Simulation summary

(112̄0)-oriented InZnRhSr surface in R3m, d_slab = 6.6 Å / HSEsol (remark: doubtful: it includes the strain energy of another functional's geometry) / γ_surf: 0.93 J m⁻²
(112̄0)-oriented InTi₂S surface in R3m, d_slab = 8.4 Å / HSE06 (remark: doubtful: it includes the strain energy of another functional's geometry) / γ_surf: 1.27 J m⁻²
(1 0 0)-oriented AuTlI₆ surface in C2/m, d_slab = 14.4 Å / LDA / γ_surf: 0.24 J m⁻²
(1 1 0)-oriented SnPdBa surface in P2₁3, d_slab = 10.0 Å / r2SCAN / γ_surf: 0.71 J m⁻²
(112̄0)-oriented delafossite CoPdO₂ surface, d_slab = 4.2 Å / PET-OMat-S (machine-learned potential) / γ_surf: 1.26 J m⁻²
(1 1 0)-oriented Ni₂PdPtFe₂ surface in P4/mmm, d_slab = 7.4 Å / HSE06 (remark: doubtful: it includes the strain energy of another functional's geometry) / γ_surf: 1.65 J m⁻²
Hg2Zn2STe3 in Cm, (010) surface, 6.5 Å film / HSE06 / γ_surf: 0.16 J m⁻²
(101̄0)-oriented CoFeSi surface in P6̄2m, d_slab = 5.1 Å / r²SCAN+SOC (remark: doubtful: it includes the strain energy of another functional's geometry) / γ_surf: 2.61 J m⁻²
(101̄0)-oriented Ir₅Cr surface in P6̄2m, d_slab = 16.2 Å / HSE06 (remark: doubtful: it includes the strain energy of another functional's geometry) / γ_surf: 3.64 J m⁻²
(1 0 0)-oriented Pd₂MgCa₂ surface in Immm, d_slab = 8.6 Å / SevenNet-l3i5 (machine-learned potential) / γ_surf: 0.64 J m⁻²
(112̄0)-oriented Ag₂KRbTe₂ surface in P3̄m1, d_slab = 9.5 Å / HSE12s (remark: doubtful: it includes the strain energy of another functional's geometry) / γ_surf: 0.32 J m⁻²
(1 0 0)-oriented Ni₄GdAs₂ surface in P4₂/mnm, d_slab = 14.4 Å / r2SCAN / γ_surf: 1.63 J m⁻²
(1 0 0)-oriented AlGaAu₂Ba surface in I4̄m2, d_slab = 6.7 Å / WC (remark: doubtful: it includes the strain energy of another functional's geometry) / γ_surf: 0.93 J m⁻²
(1 0 0)-oriented Pt₂MnTa surface in I4/mmm, d_slab = 5.8 Å / BEEF-vdW (remark: doubtful: it includes the strain energy of another functional's geometry) / γ_surf: 2.23 J m⁻²
(1 1 0)-oriented Cu₅ScY₄ surface in P4/mmm, d_slab = 9.6 Å / HSE06 (remark: doubtful: it includes the strain energy of another functional's geometry) / γ_surf: 1.16 J m⁻²
(1 0 0)-oriented ordered MgS₀.₂Te₀.₈ surface in I4̄m2, d_slab = 9.0 Å / PET-MAD-S 1.6+D3(BJ) (machine-learned potential) (remark: doubtful: the cells may differ in a second way, such as a distortion that only some of them made, so their differences needn't come from the stated change) / γ_surf: 0.50 J m⁻²
(101̄1)-oriented Cr₆Ti₇ surface in R3̄m, d_slab = 8.2 Å / PBEsol / γ_surf: 2.64 J m⁻²
BaZnOS in Pca21, (100) surface, 12.5 Å film / PET-OMAD-S (machine-learned potential) / γ_surf: 0.40 J m⁻²
Ti2Rh in I4/mmm, (110) surface, 10.7 Å film / r2SCAN / γ_surf: 2.28 J m⁻²
(0 1 0)-oriented PdMgCa surface in Pnma, d_slab = 8.6 Å / PET-OMAD-S (machine-learned potential) / γ_surf: 0.86 J m⁻²
(112̄0)-oriented Al₃In₂P₄Sb surface in R3m, d_slab = 8.2 Å / r2SCAN / γ_surf: 0.71 J m⁻²
(112̄0)-oriented Cd₅SSe₃Te surface in R3m, d_slab = 4.3 Å / HSE06 / γ_surf: 0.23 J m⁻²
(1 0 0)-oriented ordered K₀.₂Na₀.₈I surface in I4/mmm, d_slab = 9.3 Å / MS-PBEl (remark: doubtful: it includes the strain energy of another functional's geometry) / γ_surf: 0.12 J m⁻²
CaPtAl in Pnma, (100) surface, 7.1 Å film / HSE06 (remark: doubtful: it includes the strain energy of another functional's geometry) / γ_surf: 1.24 J m⁻²
(112̄0)-oriented Ga₄N₃P surface in R3m, d_slab = 5.0 Å / HSE06 (remark: doubtful: it includes the strain energy of another functional's geometry) / γ_surf: 1.09 J m⁻²
Hf2ZrMo3N6 in P-62m, (10-10) surface, 8.8 Å film / vdW-DF-C09 (remark: doubtful: it includes the strain energy of another functional's geometry) / γ_surf: 2.76 J m⁻²
(0001)-oriented Co₉NbTa₂ surface in R3̄m, d_slab = 18.5 Å / HSEsol (remark: doubtful: it includes the strain energy of another functional's geometry) / γ_surf: 0.14 J m⁻²
(1 0 1)-oriented IrZr₂ surface in I4/mcm, d_slab = 8.5 Å / r2SCAN / γ_surf: 1.85 J m⁻²
(1 1 0)-oriented Al₄Pd₅Mg surface in P4/mmm, d_slab = 4.3 Å / HSE06 (remark: doubtful: it includes the strain energy of another functional's geometry) / γ_surf: 1.34 J m⁻²
(101̄0)-oriented GaIn₂N₃ surface in P3̄m1, d_slab = 11.0 Å / PET-OMAD-S (machine-learned potential) / γ_surf: 1.95 J m⁻²
(0 0 1)-oriented PtY₂Si surface in P2₁/m, d_slab = 14.6 Å / PET-OMAD-S (machine-learned potential) / γ_surf: 1.27 J m⁻²
(1 1 0)-oriented In₂Ag₁₃ surface in P1̄, d_slab = 7.8 Å / r2SCAN / γ_surf: 1.04 J m⁻²